DFT results

Q: What does r²SCAN give for Zr4CN3 in C2/m, monoclinic?
A: The density of states within about 0.4 eV of the Fermi level is 0.279 states/eV per atom.

Q: What does r²SCAN give for GeBiSb3Se7 in P3m1, trigonal?
A: The calculated widest gap near the Fermi level is 0.343 eV and the calculated gap between filled and empty levels is 0.343 eV.